Compound	Symmetry	Functional	Remark	Result
Zn-Al compound Zn3Al	#221	HSE	-	D(E) averaged from about 0.2 eV below to about 0.2 eV above E_F 0.243 states/eV per atom; average Fermi velocity 15.65 10⁵ m/s
ScSnIO6	#149	GGA-PBEsol	doubtful	electron band mass 0.91 mₑ
TiMo2Co	Imm2	GGA-PBEsol	-	lowest Γ-point phonon frequency excluding acoustic modes (imaginary reported as negative) 121.6 cm⁻¹
AgIn4AlTe8 (silver indium aluminum telluride)	#111	GGA-PBEsol	-	electron band mass 0.08 mₑ